First-principles data

At the GGA-PBEsol level, Fe6GaGe (space group P4/mmm, tetragonal) (+3% biaxial strain parallel to (001), zero out-of-plane strain) shows a strain energy E_s of 26.01 meV per atom and a mean in-plane stress σ_∥ (positive = tensile) of 11.09 GPa. At the MACE-MPA-0 (machine-learned potential) level, AgGaSe2O8 (space group C2/m, monoclinic) (+2.4% strain applied along the [001] axis) shows a strain energy E_s of 0.961 meV per atom and a uniaxial normal stress (compression negative) of 0.847 GPa. At the PET-MAD-S 1.6 (machine-learned potential) level, ZrSeS (space group P-4m2, tetragonal) (+0.5% strain applied along the [100] axis) shows a strain energy E_s of 0.132 meV per atom and a uniaxial normal stress (compression negative) of 0.345 GPa. According to GGA-PBEsol, KH2PO3Se (space group Cm) (+3.6% shear strain between [100] and [010]) has a strain energy E_s of 1.399 meV per atom and a τ of 0.843 GPa.